Calculated properties

[r²SCAN + Landauer transport] Mg at the Σ3 (112)[1-10] symmetric tilt grain boundary (coherent twin) in bcc W, substituting for W, 2.71 solute atoms per nm² (remark: this method missed its lab check on pure metals' clean boundaries; the functionals differ widely on the added resistance; may not be converged): Δγ_GB (specific resistance change from the clean GB) = 0.448 fΩ m², specific resistance = 1.44 fΩ m², ⟨R⟩, average electron reflection probability = 54.7 %, specific Landauer conductance (per unit area) = 0.3792 ×10¹⁵ S/m²
[PBEsol + Landauer transport] F at the Σ3 (112)[1-10] symmetric tilt grain boundary in fcc Ir, substituting for Ir, 2.76 solute atoms per nm² (remark: the same calculation in r2SCAN missed its lab check on pure metals' clean boundaries; may not be converged): Δγ_GB (specific resistance change from the clean GB) = 0.133 fΩ m², specific resistance = 0.695 fΩ m², ⟨R⟩, average electron reflection probability = 58.3 %, specific Landauer conductance (per unit area) = 0.8386 ×10¹⁵ S/m²
[PBEsol + Landauer transport] Mg at the Σ7 (111) twist grain boundary in fcc Cu, substituting for Cu, 2.58 solute atoms per nm² (remark: the same calculation in r2SCAN missed its lab check on pure metals' clean boundaries; the solute changed the boundary's structure; may not be converged): Δγ_GB (specific resistance change from the clean GB) = 0.006 fΩ m², specific resistance = 0.112 fΩ m², ⟨R⟩, average electron reflection probability = 11.1 %, specific Landauer conductance (per unit area) = 0.9915 ×10¹⁵ S/m²